Calculated properties

## BaMgZrSe4 (P4/nbm), +0.8% biaxial strain in the (001) plane
HSE06 results
lowest optical phonon frequency at Γ (imaginary shown as negative): 36.24 1/cm

## tetragonal Co2NiAl intermetallic (P4/mmm)
BEEF-vdW results
lowest optical phonon frequency at Γ (imaginary shown as negative): 177.0 1/cm